1. cubic barium ruthenate, 4 GPa: PBEsol incompressibility 196 GPa
2. In5Cu3 (space group Pm), biaxially strained by -0.5% in the (001) plane: PBEsol unit-cell parameter a 5.865 angstrom, lattice constant b 3.313 angstrom, cell length c 8.198 angstrom, D_calc 8.082 g/cc, average nearest-neighbor distance 2.622 angstrom, minimum distance from Cu to its nearest neighbors 2.513 angstrom
3. InNi4Si (space group P-6m2): PBEsol density of electronic states g(E) within roughly 0.2 eV on either side of the Fermi level 0.575 states/eV per atom
4. SiPb (space group I-4m2): r2SCAN density of electronic states g(E) within roughly 0.2 eV on either side of the Fermi level 0.445 states/eV per atom
5. MoTiS4 (space group P-6m2), biaxially strained by -3% in the (0001) plane: PBE+D3(BJ) strain perpendicular to the (0001) plane 0.990 %
6. NiCoPtSi6 (space group P3m1): RPBE density of electronic states g(E) within roughly 0.2 eV on either side of the Fermi level 0.199 states/eV per atom
7. ZrHfSe4 (space group R-3m): r2SCAN density of electronic states g(E) within roughly 0.2 eV on either side of the Fermi level 0.267 states/eV per atom
8. GaScZn3O6 (space group R3m): SevenNet-l3i5+D3(BJ) (machine-learned potential) (remark: without LO-TO splitting) highest phonon wavenumber at q = 0 (without LO–TO splitting) 704 cm⁻¹